Computed values

crystal, space group, method, result
NaTlSe2S, Cm, GGA-PBEsol, direction-averaged hole mass mh (harmonic mean) 0.407 mₑ; modulus of rigidity (Hill average) 9.09 GPa; polycrystalline Young's modulus (Hill) 24.04 GPa; Poisson's ratio (Voigt–Reuss–Hill average) 0.322; longitudinal sound velocity vl (polycrystalline) 2.570 km s⁻¹
YLaAl2Si2, P-3m1, LDA (VWN), density of states within about 0.2 eV of the Fermi energy 0.281 states/eV per atom